Computed values

Task: estimate the MS1 result for ZnNiH3 in Pm-3m, cubic.
Answer: energy of formation 0.31 eV per atom